Simulation summary

- triclinic C12H10Cl2ZnN2O4 (P-1), in the unit cell of C12H10Cl2HgN2O4: r2SCAN+D3(BJ) (remark: doubtful) effective mass of electrons 5.44 m₀
- LiAl2TaO6 (R-3): r²SCAN effective mass of electrons 1.71 m₀